{"compound": "TiCo4Ga3", "space_group": "R-3m", "method": "Meep, on r2SCAN", "wire grid polarizer contrast ratio at 365 nm [dB]": 34.8, "WGP transmission T (λ = 365 nm) [%]": 65}
{"compound": "TiVO3", "space_group": "#161", "system": "gap: own, wavelength: 365, period: 100, width: 30, height: 150", "method": "Meep, on r2SCAN", "wire grid polarizer contrast ratio at 365 nm [dB]": 4.7, "WGP transmission T (λ = 365 nm) [%]": 82}
{"compound": "SrNiSi", "space_group": "#187", "method": "Meep, on r2SCAN", "wire grid polarizer contrast ratio at 365 nm [dB]": 10.8, "WGP transmission T (λ = 365 nm) [%]": 57}
{"compound": "Ti3CO3", "space_group": "#11", "method": "Meep, on r2SCAN", "wire grid polarizer contrast ratio at 365 nm [dB]": 9.9, "WGP transmission T (λ = 365 nm) [%]": 74}
{"compound": "Ti2SnN", "space_group": "#194", "method": "Meep, on r2SCAN", "wire grid polarizer contrast ratio at 365 nm [dB]": 29.7, "WGP transmission T (λ = 365 nm) [%]": 65}
{"compound": "LaFeSi", "space_group": "#129", "method": "Meep, on r2SCAN", "wire grid polarizer contrast ratio at 365 nm [dB]": 25.5, "WGP transmission T (λ = 365 nm) [%]": 65}
{"compound": "Ni12Pt3Al", "space_group": "P4/mmm", "method": "Meep, on r2SCAN", "wire grid polarizer contrast ratio at 365 nm [dB]": 23.3, "WGP transmission T (λ = 365 nm) [%]": 68}
{"compound": "ZrTe5", "space_group": "Cmcm", "method": "Meep, on r2SCAN+rVV10", "wire grid polarizer contrast ratio at 365 nm [dB]": 24.6, "WGP transmission T (λ = 365 nm) [%]": 66}
{"compound": "Sc5Pt3", "space_group": "#193", "method": "Meep, on r2SCAN+rVV10", "wire grid polarizer contrast ratio at 365 nm [dB]": 26.3, "WGP transmission T (λ = 365 nm) [%]": 66}
{"compound": "Sb2TeS5", "space_group": "Cmcm", "method": "Meep, on r2SCAN+D4 with the gap of HSE06", "wire grid polarizer contrast ratio at 365 nm [dB]": 27.4, "WGP transmission T (λ = 365 nm) [%]": 66}
{"compound": "TaCoSi", "space_group": "Pnma", "method": "Meep, on r2SCAN", "wire grid polarizer contrast ratio at 365 nm [dB]": 31.3, "WGP transmission T (λ = 365 nm) [%]": 65}
{"compound": "Zn3CoFe8O16", "space_group": "#115", "method": "Meep, on r2SCAN+U with the gap of HSE06", "wire grid polarizer contrast ratio at 365 nm [dB]": 2.7, "WGP transmission T (λ = 365 nm) [%]": 91}